Simulation summary

At the hybrid DFT (HSE06) level, Ag5KS3 [P-62c, No. 190] shows a calculated lowest direct bandgap of 1.20 eV and a calculated Eg^SOC of 1.14 eV. According to hybrid DFT (HSE06), normal spinel Cl4Li2Zn has a calculated lowest direct bandgap of 5.82 eV and a calculated Eg^SOC of 5.79 eV. At the GW (G0W0@r²SCAN) level, GeS4Sr2 [P2_1/m, No. 11] shows a calculated lowest direct bandgap of 4.20 eV, a Z_VBM of 0.78, a renormalisation factor Z at the conduction-band minimum of 0.81, a calculated Eg^SOC of 4.17 eV and a calculated direct band gap with SOC of 4.20 eV. At the r²SCAN+rVV10 level, C20H30N4O10 [P-1, No. 2] shows a calculated lowest direct bandgap of 3.70 eV. At the hybrid DFT (HSE06) level, CuNa2O6Pt2 [C2/m, No. 12] shows a calculated lowest direct bandgap of 3.43 eV and a calculated Eg^SOC of 3.43 eV. According to hybrid DFT (HSE06), C8H7NO3 [Pc, No. 7] has a calculated lowest direct bandgap of 4.05 eV and a calculated Eg^SOC of 4.05 eV. According to r²SCAN+rVV10, Cs2NaCmAt6 [Fm-3m, No. 225] has a calculated lowest direct bandgap of 2.49 eV and a calculated Eg^SOC of 1.78 eV. At the hybrid DFT (HSE06) level, H3NdO9S2 [P2_1/c, No. 14] (remark: 4f levels left out) shows a calculated lowest direct bandgap of 7.60 eV. According to r²SCAN+rVV10, Cd2PbSb2 [P-3m1] has a calculated lowest direct bandgap of 0.47 eV and a calculated Eg^SOC of 0.00 eV. According to hybrid DFT (HSE06), MnUF6·3H2O [C2/c] has a calculated lowest direct bandgap of 3.55 eV. According to hybrid DFT (HSE06), GeSe6Ti [C2/m, No. 12] has a calculated lowest direct bandgap of 0.97 eV and a calculated Eg^SOC of 0.90 eV. According to hybrid DFT (HSE06), Br2CeO [P6_3/mmc, No. 194] has a calculated lowest direct bandgap of 2.05 eV, a calculated Eg^SOC of 1.68 eV and a calculated direct band gap with SOC of 1.80 eV. At the hybrid DFT (HSE06) level, Sc2SmTe6Tl3 [C2/m, No. 12] (remark: 4f levels left out) shows a calculated lowest direct bandgap of 1.24 eV. According to hybrid DFT (HSE06), F3Fe [C2/m, No. 12] has a calculated lowest direct bandgap of 5.18 eV. At the hybrid DFT (HSE06) level, Rb2PbS2 [P21/c] shows a calculated lowest direct bandgap of 2.23 eV, a calculated Eg^SOC of 2.08 eV and a calculated direct band gap with SOC of 2.08 eV. At the hybrid DFT (HSE06) level, ClEuF [P4/nmm, No. 129] shows a calculated lowest direct bandgap of 3.08 eV.